Simulation summary

With DFT-r2SCAN, we obtain for Pt5Cu in Pm a lattice constant a of 2.727 Å, a lattice constant b of 4.616 Å, a lattice constant c of 7.220 Å, a density of 19.32 g/cm³, a mean distance to the nearest neighbour of 2.683 Å and a mean distance from Cu to its 12 nearest neighbours of 2.734 Å. With DFT-HSE06, we obtain for Al substituting for Sc in ScAgZrSe4 in Imma (1 in 4) a lattice constant a of 7.902 Å, a lattice constant b of 7.930 Å, a lattice constant c of 11.19 Å, a mean distance from the doped site to its 6 nearest neighbours of 2.583 Å and a change in volume per atom of -1.327 %. With DFT-PBEsol, we obtain for a Hf-on-Y substitution (6-fold site) in MgY2O4 in Imma (1 of 8 replaced) (remark: doubtful) a lattice constant a of 6.464 Å, a lattice constant b of 6.590 Å, a lattice constant c of 8.971 Å and a change in volume per atom of -1.250 %. With DFT-r2SCAN, we obtain for Ga8N3As4Sb in P3m1 a lattice constant a of 3.749 Å and a lattice constant c of 24.87 Å. Calculations on a Sb-on-Cd substitution in cadmium carbodiimide in R-3m (1 of 8 replaced) with DFT-r2SCAN yield a lattice constant a of 3.616 Å, a lattice constant c of 14.41 Å, a mean distance from the doped site to its 6 nearest neighbours of 2.479 Å and a change in volume per atom of 2.967 %. Calculations on PdAu4InSn2 in Pm with DFT-PBEsol yield a lattice constant a of 4.984 Å, a lattice constant b of 5.139 Å and a lattice constant c of 5.952 Å. With DFT-r2SCAN, we obtain for an As-on-Se substitution in Hg2SSe in I-42d (1 of 10 replaced) a lattice constant a of 6.050 Å, a lattice constant c of 12.09 Å, a mean distance from the doped site to its 4 nearest neighbours of 2.549 Å and a change in volume per atom of -0.300 %. With r²SCAN+D3(BJ), we obtain for YHBrI in P-6m2 a lattice constant a of 3.905 Å and a lattice constant c of 14.76 Å. Calculations on Rh substituting for Ta in Ta3Al2C in P4132 (1 in 12) with DFT-r2SCAN yield a lattice constant a of 7.033 Å, a mean distance from the doped site to its 2 nearest neighbours of 2.149 Å and a change in volume per atom of -1.085 %. Calculations on a Sc-on-Zr substitution in zirconium pentatelluride in Cmcm (1 of 6 replaced) with r²SCAN+D3(BJ) yield a lattice constant a of 3.996 Å, a lattice constant b of 14.88 Å, a lattice constant c of 13.67 Å, a mean distance from the doped site to its 8 nearest neighbours of 2.991 Å and a change in volume per atom of 0.348 %. Calculations on a Pt-on-Rh substitution in Ba2RuRhGe2 in P-4m2 (1 of 4 replaced) with DFT-PBEsol yield a lattice constant a of 4.274 Å, a mean distance from the doped site to its 4 nearest neighbours of 2.515 Å and a change in volume per atom of 0.410 %. With DFT-r2SCAN, we obtain for Hf3TaN4 in Pmm2 a lattice constant a of 3.093 Å, a lattice constant b of 5.457 Å and a lattice constant c of 5.365 Å.